hydroxylated α-Al2O3(0001), with 15.3 bridging OH per nm², reaction O-H* + AlCl3 → O-AlCl2* + HCl (first ligand exchange), 1.37 nm² cell / r2SCAN+rVV10 / H-Cl distance at the transition state (a bond that the reaction forms) 1.40 Å / Al-O distance at the transition state (a bond that the reaction forms) 1.83 Å / O-H distance at the transition state (a bond that the reaction breaks) 1.50 Å / Al-Cl distance at the transition state (a bond that the reaction breaks) 3.04 Å / lower bound on the transition state's imaginary frequency 121 cm-1
antipolar orthorhombic (Pbca) HfO2 with La on 6.25% of the cation sites, Y on 6.25% of the cation sites and compensating vacancies on 3.12% of the O sites, stress-free, one quasi-random Hf28La2Y2O62 cell / DFT-LDA (remark: not checked against measurements) / shortest edge of the pseudocubic cell 5.004 Å / middle edge of the pseudocubic cell 5.079 Å / longest edge of the pseudocubic cell 5.216 Å
hexagonal Ru2B3 in No. 194, r2SCAN structure / r2SCAN + Boltzmann transport with a constant relaxation time (remark: this method missed its lab check on Hall coefficients for a constant mean free path; a component's sign depends on the scattering that is assumed) / ordinary weak-field Hall coefficient at 295 K (negative if electron-like) (field along a) 3.49 ×10⁻¹⁰ m³/C / ordinary weak-field Hall coefficient at 295 K (negative if electron-like) (field along c) 0.628 ×10⁻¹⁰ m³/C / ordinary weak-field Hall coefficient at 295 K (negative if electron-like) (averaged over directions) 2.54 ×10⁻¹⁰ m³/C
pristine cobalt (0001) substrate, surface Co atom (bonded to 9 Co, and to Cl and Mo of the adsorbate; 0.1 Å above the adsorbate-free surface's top heavy atom) beside the adsorbed product of the step MoCl4* → MoCl3* + Cl* (earlier: MoCl5 dissociates at its bond to Cl), coverage 1.19 per nm² / r2SCAN+rVV10 (remark: the product may have lower forms) / shortest bond length Co-Co 2.46 Å / longest bond length Co-Co 2.53 Å / bond length Co-Cl (to the adsorbate) 2.44 Å / bond length Co-Mo (to the adsorbate) 3.04 Å
clean (111) surface of copper, reaction SiH3(NiPr2) → SiH2(NiPr2)* + H* (SiH3(NiPr2) = (diisopropylamino)silane) at a full inhibitor layer of butanethiol (bound by BuSH → C4H9S* + ½ H2; 6.1 per nm²), less one molecule per cell,, 1.48 nm² cell, gas at 10 Pa / transition-state theory on rev-vdW-DF2//r2SCAN+rVV10 (remark: not checked against measurements; assumes that the H is carried off; with estimated vibrations) / log10 of the net rate per site in s⁻¹, ignoring competing reactions (150 °C) -23.3 / log10 of the net rate per site in s⁻¹, ignoring competing reactions (250 °C) -19.1 / log10 of the net rate per site in s⁻¹, ignoring competing reactions (350 °C) -16.2
cubic boron phosphide, interstitial W atom / r2SCAN meta-GGA / Bader charge of the W atom (defect charge +2) 0.89 e / Bader charge of the W atom (defect charge +1) 0.80 e / Bader charge of the W atom (defect charge 0) 0.75 e
the reaction cyclo[C(CH2CH3)(SiI2)CHCHCHCH]* → (EtCp)* + SiI2* on Ni/Si-terminated NiSi(111) / harmonic transition-state theory on r2SCAN+rVV10//rev-vdW-DF2 (remark: the same calculation in rev-vdW-DF2 missed its lab check on barriers) / log10 of the forward rate constant in s⁻¹ (200 °C) 7.2 / log10 of the forward rate constant in s⁻¹ (300 °C) 8.3 / log10 of the forward rate constant in s⁻¹ (400 °C) 9.1
amorphous Si3N4 surface with 4.3 NH2 nm⁻² and 4.3 NH nm⁻², (2,4-dimethylpentadienyl)(ethylcyclopentadienyl)ruthenium adsorbed, 1.16 nm² cell, gas at 10 Pa / transition-state theory on rev-vdW-DF2//r2SCAN+rVV10 (remark: not checked against measurements; one patch of a glass that a learned potential made; the slab has a lower form) / log10 of the equilibrium fractional coverage by the intact molecule, ignoring reactions (250 °C) -7.0
single-atom Sn on a free-standing graphene monolayer with a C divacancy, at the transition state for passing through / r2SCAN+rVV10 (remark: the highest hop lies on one face, not in the crossing) / distance from the sheet's mid-plane 1.84 Å / Bader charge of Sn 1.02 e / Hirshfeld moment of Sn 0.00 μB / net spin moment 0 μB / shortest Sn-C distance 2.38 Å / deformation energy of the sheet 0.95 eV
monoclinic (P21/c) Hf0.5Zr0.5O2 with Yb on 6.25% of the cation sites and compensating vacancies on 1.56% of the O sites, stress-free, one quasi-random Hf15Zr15Yb2O63 cell / HSE06 hybrid DFT (remark: not checked against measurements) / mean optical permittivity 4.33
amorphous In-Ga-Zn oxide (In:Ga:Zn = 1:3:6), O atom (neighbours Zn at 1.93 Å (which has 4 O), Zn at 1.99 Å (4 O), Ga at 2.06 Å (5 O), In at 2.12 Å (6 O)), defect-free, quenched sample 4, 1 eV broadening, energy scale calibrated to ZnO's measured peak / r2SCAN with a full core hole (remark: such values missed their lab check; a learned potential made the glass) / onset of the O K-edge absorption (where the cross-section reaches 0.25 Mb) 532.35 eV / centroid of the O K-edge absorption (over 528 to 548 eV) 538.81 eV / peak energy of the O K-edge absorption (1st of 2 peaks) 534.9 eV / peak energy of the O K-edge absorption (2nd of 2 peaks) 538.2 eV
pristine platinum (111) surface, one impact of a neutral 6.8 eV Xe atom, incident at 30° from the normal, on a line that passes 0.53 Å from Pt at the top and 0.58 Å from Pt 2.3 Å below the top, slab at 0 K, depths below the host's highest atom, negative above it / r2SCAN molecular dynamics (remark: one trajectory, not a mean) / kinetic energy of the slab (at 1.3 fs) 0.00 eV / kinetic energy of the slab (at 24 fs) 0.00 eV / kinetic energy of the slab (at 44.4 fs) 0.00 eV / kinetic energy of the slab (at 65 fs) 0.00 eV / kinetic energy of the slab (at 86.6 fs) 0.07 eV / kinetic energy of the slab (at 107.6 fs) 1.48 eV
tetragonal Ta2Be in No. 140 / PBEsol + Boltzmann transport (remark: the same calculation in r2SCAN missed its lab check; the mean free path is too short for Boltzmann transport to be reliable) / phonon-limited resistivity at 295 K (along a) 43.0 μΩ cm / phonon-limited resistivity at 295 K (along c) 24.8 μΩ cm / phonon-limited resistivity at 295 K (averaged over directions) 34.5 μΩ cm
gas-phase ion-pair formation e⁻ + HfI(NMe2)3 → Hf(NMe2)3⁺ + I⁻ + e⁻ / PBE0-D3(BJ)//ωB97X-D3(BJ) (remark: not checked against measurements) / thermochemical threshold energy at 0 K 6.53 eV
gas-phase dissociation NMe → N + CH3 / ωB97M-V//ωB97X-D3(BJ) (remark: not checked against measurements) / bond dissociation energy at 0 K 3.24 eV
amorphous 2:2:1 indium-gallium-zinc oxide, In atom (bonded to 5 O at 2.04 to 2.15 Å), defect-free, quenched sample 8 / r2SCAN meta-GGA (remark: such values missed their lab check, which had only other elements; a learned potential made the glass) / quadrupole coupling C_Q of ¹¹⁵In 148 MHz / field-gradient asymmetry η 0.50
electron-induced fragmentation of gas-phase NiI into I⁺, a neutral nickel atom and 2 outgoing electrons / PBE0-D3(BJ)//ωB97X-D3(BJ) (remark: not checked against measurements; includes a large, rough spin-orbit shift) / thermochemical threshold energy at 0 K 13.21 eV
polar o-HfO2 with 6.25% of the cations replaced by Cd and 3.12% of the O sites left vacant as compensation, stress-free, one quasi-random Hf30Cd2O62 cell, uniform polarization reversal with the polar and spacer layers swapping roles / r2SCAN+rVV10 (remark: not checked against measurements) / switching barrier 74.4 meV per formula unit / energy of the reversed state relative to the start, with the dopants left in place 39.7 meV per formula unit / spontaneous polarization (half the charge switched along c) 49.0 μC/cm²
amorphous Ga2O3, Ga atom (with a share of the trapped electrons; neighbours O at 1.93, 1.96 and 2.09 Å; nearest metal Ga at 2.57 Å; 3.83 Å from the defect) at an O vacancy holding one H (charge -1; as H on metal; the missing O was bonded to 3 Ga; nearest metals Ga at 1.8 Å, Ga at 1.9 Å, Ga at 2.4 Å, Ga at 3.3 Å and Ga at 3.6 Å) / r2SCAN ΔSCF (remark: not checked against measurements; a learned potential made the glass; metals trap two of the electrons, and in HSE06 such forms are almost never as stable as charge +1; without the cell's charged background, about 0.2 eV higher per unit of positive charge) / core-level Ga 2p binding-energy shift (relative to its element's mean in the defect-free film) -1.34 eV
SiH(NMe2)3 adsorbed on bare TiN(100), coverage 0.86 per nm², intact / r2SCAN+rVV10 / deformation energy of the surface 0.58 eV / deformation energy of the adsorbate 3.38 eV / interaction energy of the deformed adsorbate and surface -5.33 eV / nonlocal dispersion term of the adsorption energy -0.96 eV
MgO (magnesium oxide), interstitial Ag atom / r2SCAN with HSE06 band edges (remark: a lower state may be missing) / lowest stable charge -1 e
N_O in a-InGaZnO4 (cooling rate 3 K/ps), at an O site originally bonded to Ga at 1.82 Å, Zn at 1.91 Å, In at 2.07 Å / r2SCAN meta-GGA (remark: a learned potential made the glass; not checked against measurements, and a related check on crystals missed; a single hole may be bound too weakly; one site in one model; in a larger cell the conduction band may take its electrons) / transition level below conduction band (0/-1) 0.00 eV / transition level above valence band (0/-1) 1.44 eV
conversion of SiF(NH2)2(NHSiH3) and H2O2 to SiH3(NH2) and SiF(NH2)2(OOH) in an aqueous medium, undissociated molecules at 1 mol/L in pure water, no explicit solvent / r2SCAN-D4/SMD//B3LYP-D4 (remark: checked against only a few measurements) / Gibbs energy of reaction at 25 °C -22.1 kJ/mol
SiCl2 adsorbed on OH-terminated amorphous HfO2 (6.7 OH nm⁻²), coverage 0.84 per nm², intact / HSE06-D3//r2SCAN+rVV10 (remark: not checked against measurements; one small patch, and a learned potential made the glass; a bond of the surface opens) / adsorption energy (negative if bound) -2.21 eV
clean 2×1-reconstructed Si(001) surface containing rebonded SB steps, reaction SiH3CH3(g) → SiH2CH3* + H* (dissociative adsorption) at two neighbouring rebonded atoms at a step's foot (bare Si and bare Si), 4.73 nm² cell / HSE06-D3(BJ)//r2SCAN+rVV10 (remark: r2SCAN+rVV10 missed its lab check on barriers; the steps were kept buckled, though a level form with spins is lower in some methods) / transition-state energy (relative to the separated reactants) -0.49 eV
hcp Ru(0001) / Ir2Si-terminated MnP-type IrSi(101) junction, listed from the bottom up, matched at 12:3 surface cells, strained by up to 2.1%, close-packed rows parallel / RPBE (remark: the same calculation in r2SCAN missed its lab check; an idealized interface) / work of adhesion (between the lower Ru and the upper IrSi) 3.13 J/m²
In-Zn-O in the amorphous phase (In:Zn at. ratio 1:3), O atom (bonded to 1 In and 3 Zn; 3.72 Å from the defect) at interstitial H (charge -1; as H on metal; nearest metals Zn at 1.7 Å, In at 1.9 Å, Zn at 2.6 Å, Zn at 2.8 Å and Zn at 3.2 Å) / HSE06 on r2SCAN geometries (remark: such values missed their lab check; a learned potential made the glass; usually not the lowest form at this charge) / quadrupole coupling C_Q of ¹⁷O -2.62 MHz
gas-phase dissociative ionization e⁻ + Ni(CO)2(thf) → Ni(CO)(thf) + CO⁺ + 2 e⁻, thf: tetrahydrofuran / r2SCAN-D4//ωB97X-D3(BJ) (remark: not checked against measurements) / thermochemical threshold energy at 0 K 15.54 eV
rutile-phase TiO2 containing 1 Y and 1 V in place of Ti atoms per 8 formula units, lowest arrangement found, stress-free, space group Cm, the ideal rutile cell's axes a ≤ b, single domain at 0 K and fixed strain / DFT (PBEsol) (remark: the same calculation in r2SCAN+rVV10 missed its lab check; functionals give different forms of the rutile cell; the cell is polar, so this may be a frozen ferroelectric's response; undoped rutile TiO2 comes out much too soft) / lowest principal static permittivity 21.6 / middle principal static permittivity 81.3 / highest principal static permittivity 88.9
Ga2S3 analogue of monolayer α-In2Se3, relaxed from a polar start, fourfold metal below and sixfold above / HSE06 on r2SCAN+rVV10 geometries (remark: not checked against measurements) / out-of-plane 2D polarization (positive upward) -14.72 pC/m / electrostatic potential step (vacuum above minus below) -1.663 V
polar o-Hf0.5Zr0.5O2 with 6.25% of the cations replaced by Sc and 1.56% of the O sites left vacant as compensation, (001) film at 0% biaxial strain, one quasi-random Hf15Zr15Sc2O63 cell / r2SCAN+rVV10 / volume per cation site 33.51 Å³ / mean polar displacement of the anions from their fluorite sites 0.272 Å / mean in-plane stress (positive if tensile) 0.0 GPa
the reaction Ti(N(CH3)2)3Cp(g) + 2 SiH2Cl2(g) → TiSi2(s) + CpH(g) + 3 CH3NCH2(g) + H2(g) + 4 HCl(g) / ωB97M(2) with measured sublimation enthalpies and rev-vdW-DF2's formation energy of the solid (remark: the same calculation in ωB97M-V missed its lab check) / reaction enthalpy at 298 K 6.48 eV